Computed values

rev-vdW-DF2 run on reaction Si2H6* + F* → SiH3SiH2* + HF* on Si-terminated PtSi(011) (axes b < a < c) precovered with 5.1 F per nm², slab area 1.58 × 10⁻¹⁴ cm² per cell (remark: this method missed its lab check on clean surfaces' barriers; the surface itself rearranges; only an estimate, as no saddle converged; the clean surface's value is doubtful) finished: coverage-induced shift of the transition-state energy from its clean-surface value, both relative to the gas phase = 1.51 eV
r²SCAN run on Si2CN4 (Aea2), Mo on Si's site finished: Bader charge of the Mo atom in charge state +2 = 2.42 e, Bader charge of the Mo atom in charge state +1 = 2.22 e, Bader charge of the Mo atom in charge state 0 = 2.00 e, Bader charge of the Mo atom in charge state -1 = 1.72 e, Bader charge of the Mo atom in charge state -3 = 1.62 e
RPBE//r²SCAN+rVV10 run on initially bare anatase TiO2(001) surface at an adsorbed HCl coverage of 10.9 nm⁻², periodic surface cell, 1.28 nm² in area (remark: a rebuilt layer, which a real surface needn't reach; the starting surface has a lower form) finished: shift of the vacuum level from the unmodified surface, relative to the potential deep in the slab = 1.30 eV
DD-PBE0 on HSE06 geometries run on monoclinic HfO2 (P21/c), Lu on Hf's site next to Ta on Hf's site, charge +1, spin 1/2, about C1 symmetry, nucleus: O with 1 Ta at 1.91 Å, 1 Hf at 2.19 Å and 1 Lu at 2.20 Å, 2.85 Å from the atom with the most spin finished: isotropic ¹⁷O HFCC = -5.38 MHz, A_dip(¹⁷O) (A∥ = A_iso + 2A_dip) = -4.83 MHz, ¹⁷O quadrupole coupling constant = 0.98 MHz, Voronoi atomic spin population ρ = 0.026 electrons
HSE06//r²SCAN+rVV10 run on restructured fluorinated hexagonal-La2O3(0001) slab with F, after exchanging 5.0 O per nm² for 2 F each, periodic surface cell, 1.20 nm² in area finished: energy of the highest occupied electronic state in the slab's upper half, with the vacuum level at zero = -7.74 eV, lowest unoccupied state in the upper half of the slab, referenced to the vacuum level = -1.05 eV
r²SCAN run on amorphous phase of In-Ga-Zn-O with 3:1:2 cation stoichiometry, In atom (bonded to 5 O; 3.86 Å from the defect) at an O vacancy holding two H (charge 0; as two H on metals; the missing O was bonded to 4 In; nearest metals In at 2.1 Å, In at 2.2 Å, In at 2.5 Å, In at 2.5 Å and Ga at 3.6 Å) (remark: not checked against measurements; a learned potential made the glass; with the core hole its sign may differ) finished: In 1s BE shift (initial state only) vs. mean In BE of the defect-free film = 0.17 eV, defect-induced initial-state shift in the In 1s binding energy of the same atom = 0.18 eV
RPBE//r²SCAN+rVV10 run on amorphous SiO2 with 4.1 OH per nm², reaction O-H* + O-SiH2(NHtBu)* → (O)2SiH2* + tBuNH2 (later ligand exchange; following O-H* + SiH2(NHtBu)2 → O-SiH2(NHtBu)* + tBuNH2; the grafted Si is bonded to one O of the surface), 1.45 nm² cell (remark: r2SCAN+rVV10 missed its lab check on barriers; may be largely strain; one patch of a glass that a learned potential made) finished: Ea, largest rise from a local minimum to a saddle point = 0.68 eV
r²SCAN run on 4H-silicon carbide, nearest-neighbor Vac_Si–F_i pair, 4H polytype, charge -2, Cs symmetry, local vibrational mode: the only one, mainly a stretch of C-F (remark: may lie within the host's longitudinal optical band) finished: harmonic frequency = 968 cm-1
HISS run on Si dangling bond (backed by two O and one Si) with added S near the interface of SiO2 on Si(110), 1.4 Å from interface 1 on the amorphous SiO2 side (remark: one site in one model; a metastable level in HSE06; a lower structure may be missing; the passivant also bonds to other atoms; the same calculation in HSE06 missed its lab check) finished: ε(+1/0) − E_VBM, Si = 0.58 eV, ε(0/-1) − E_VBM, Si = 0.13 eV
r²SCAN+rVV10 run on bare (111) surface of cubic bixbyite In2O3, O atom (bonded to H and C; donating an H bond to O) of intact adsorbed acetic acid, coverage 0.56 × 10¹⁴ cm⁻² (remark: at best metastable, as a reacted form is lower) finished: r(O-H) = 0.97 angstrom, r(O-C) = 1.40 angstrom, H-bond distance between its own H and the accepting O atom = 2.18 angstrom, Δz above the uppermost heavy atom of the adsorbate-free surface = 1.8 angstrom
HISS run on rhombohedral lanthanum aluminate, H_i defect, total magnetization (μB): 1 for q = 0, 0 for q = -1 (remark: one charge is never the lowest (negative U); one vibration describes it poorly; such values missed their lab check) finished: S (q = 0, from the q = -1 geometry) = 28, ħω_eff, charge state q = 0, along the 0/-1 configuration coordinate = 49 meV, S (q = -1, from the q = 0 geometry) = 44, ħω_eff, charge state q = -1, along the 0/-1 configuration coordinate = 48 meV, 0 K emission peak width (FWHM) for capture of a VBM hole by the -1 charge state = 0.49 eV
HSE06 ΔSCF on r²SCAN geometries run on indium zinc oxide (amorphous, 1 In per 1 Zn), O atom (neighbours Zn at 2.02 Å (which has 5 O), In at 2.17 Å (5 O), In at 2.18 Å (5 O), Zn at 2.29 Å (4 O); 2.66 Å from the defect) at an O vacancy (charge 0; the missing O was bonded to 2 In and 2 Zn; nearest metals In at 1.7 Å, In at 2.0 Å, Zn at 2.1 Å, Zn at 2.5 Å and In at 3.6 Å) (remark: not checked against measurements; a learned potential made the glass) finished: O 1s BE shift vs. mean O BE of the defect-free film = -0.06 eV